{"formula": "PuSbO₅", "sg": "C2/c", "xc": "r²SCAN", "electron DOS mass mde [mₑ]": 5.4, "effective density of states at the conduction band edge at 300 K [cm⁻³]": 3.1e+20, "energy offset of the next same-spin conduction band [eV]": 0.00, "hole DOS effective mass [mₑ]": 22, "effective density of states for holes at T = 300 K [cm⁻³]": 2.5e+21, "energy separation to the next valence band of the same spin [eV]": 0.12}
{"formula": "Hf₄AlC₂Se", "sg": "P-6m2", "xc": "r²SCAN", "remark": "metallic, and in good metals electrons carry most of the heat", "electronic part of the thermal conductivity at 300 K derived from the electrical resistivity via the W–F law [W/mK]": 42, "B/G": 1.29, "longitudinal sound velocity [km s⁻¹]": 5.39, "shear wave velocity [km s⁻¹]": 3.33, "Debye sound velocity vD [km s⁻¹]": 3.67, "ΘD [K]": 432, "κ_min [W/mK]": 1.0}